First-principles data

Compound & Symmetry & Case & Theory & Density of states within about 0.2 eV of the Fermi level [states/eV per atom] & Mean Fermi velocity [10⁵ m/s] \\
\hline
RhPt3 & Pm-3m & at 6 GPa & vdW-DF-C09 & 1.766 & 3.226 \\